First-principles data

Crystal, Symmetry, Theory, Number of electrons in occupied 3d states per Ti atom, Occupied Ti 3d band center relative to the Fermi level [eV], Number of electrons in occupied 5d states per Os atom, Occupied Os 5d band center relative to the Fermi level [eV]
Os2Ti5, No. 166, r2SCAN, 2.9, -1.78, 7.1, -2.83